When Li5Sb4 (I4/mmm) is calculated with r2SCAN+rVV10, for the best-conducting or the mean polarisation, the first plasmon energy E<sub>p</sub> (best-conducting or mean polarisation) is 15.00 eV.
When TaNbN2Cl2 (Pmmn) is calculated with r2SCAN+rVV10, for the best-conducting or the mean polarisation, the first plasmon energy E<sub>p</sub> (best-conducting or mean polarisation) is 2.81 eV.
When YPtGe (Pnma, no. 62) is calculated with r2SCAN, for the best-conducting or the mean polarisation, the first plasmon energy E<sub>p</sub> (best-conducting or mean polarisation) is 15.94 eV.
When AcSbTe (P4/nmm, no. 129) (wavelength: 633, thickness: 10) is calculated with r2SCAN+rVV10, for the best-conducting or the mean polarisation, the first plasmon energy E<sub>p</sub> (best-conducting or mean polarisation) is 13.02 eV.
When Ca<sub>3</sub>Al<sub>8</sub>B<sub>12</sub> (P4/mmm, no. 123) (wavelength: 555, thickness: 10) is calculated with PBEsol, for the best-conducting or the mean polarisation, the first plasmon energy E<sub>p</sub> (best-conducting or mean polarisation) is 16.55 eV.
We ran r2SCAN+rVV10, for the best-conducting or the mean polarisation on Zn2F5 (Cmmm) and found that its first plasmon energy E<sub>p</sub> (best-conducting or mean polarisation) is 3.08 eV.
When ThAsSe (P4/nmm) (wavelength: 555, thickness: 200) is calculated with PBEsol, for the best-conducting or the mean polarisation (remark: above a zero of ε1 at 1.83 eV that is too damped to count), the first plasmon energy E<sub>p</sub> (best-conducting or mean polarisation) is 17.04 eV.
When BeAs (F-43m, no. 216) is calculated with r2SCAN+rVV10, for the best-conducting or the mean polarisation, the first plasmon energy E<sub>p</sub> (best-conducting or mean polarisation) is 3.43 eV.
We ran r2SCAN+rVV10, for the best-conducting or the mean polarisation on Ti<sub>6</sub>C<sub>3</sub>O<sub>4</sub> (R-3m, no. 166) (wavelength: 633, thickness: 10) and found that its first plasmon energy E<sub>p</sub> (best-conducting or mean polarisation) is 1.71 eV.
When Nb<sub>3</sub>AlB<sub>5</sub> (P-62m, no. 189) (wavelength: 633, thickness: 10) is calculated with r2SCAN, for the best-conducting or the mean polarisation, the first plasmon energy E<sub>p</sub> (best-conducting or mean polarisation) is 22.32 eV.
We ran r2SCAN+D3, for the best-conducting or the mean polarisation on BaN<sub>2</sub> (C2/c, no. 15) and found that its first plasmon energy E<sub>p</sub> (best-conducting or mean polarisation) is 3.59 eV.
When SrIn3Sn2 (Cmmm) is calculated with r2SCAN, for the best-conducting or the mean polarisation, the first plasmon energy E<sub>p</sub> (best-conducting or mean polarisation) is 11.71 eV.
We ran r2SCAN, for the best-conducting or the mean polarisation on LuNiGa4 (Cmcm) and found that its first plasmon energy E<sub>p</sub> (best-conducting or mean polarisation) is 14.83 eV.
When B2 PdAl is calculated with r2SCAN+rVV10, for the best-conducting or the mean polarisation, the first plasmon energy E<sub>p</sub> (best-conducting or mean polarisation) is 2.39 eV.
When Pd<sub>9</sub>Al<sub>16</sub> (Fm-3m, no. 225) is calculated with r2SCAN, for the best-conducting or the mean polarisation, the first plasmon energy E<sub>p</sub> (best-conducting or mean polarisation) is 2.83 eV.
When Sc<sub>6</sub>Rh<sub>4</sub>Sn (P-6m2, no. 187) is calculated with r2SCAN, for the best-conducting or the mean polarisation (remark: above a zero of ε1 at 0.65 eV that is too damped to count), the first plasmon energy E<sub>p</sub> (best-conducting or mean polarisation) is 12.08 eV.